Task: estimate the DFT-PBEsol result for the Ag impurity on the (111) surface of Co (Fm-3m) (silver adatom in a threefold fcc hollow of the terrace, coverage of one atom per 7.3 Å of step, on unreconstructed vicinal (332) with terraces of width 11.3 Å and close-packed B steps exposing triangular microfacets).
Answer: height above the unrelaxed terrace 2.08 Å and shortest Ag-Co distance 2.56 Å